Simulation summary

[r²SCAN on r²SCAN+rVV10 geometries] monoclinic HfO2(-111) hydroxylated to 2.3 bridged and 2.3 terminal OH groups/nm², C atom (in C2H6In; bonded to 3 H and In; one of 2 alike) of the adsorbed product of the step O-H* + InMe3 → O-InMe2* + CH4, coverage 0.76 per nm² (remark: the product may have lower forms): ground-state Bader charge of C = -0.35 e, QTAIM charge of C in the presence of the core hole, including the hole's charge = -1.20 e, gain in QTAIM electron population of the adsorbate due to the core hole (exaggerates the charge transfer) = 0.14, difference between the highest and lowest initial-state C 1s shifts of like atoms = 0.16 eV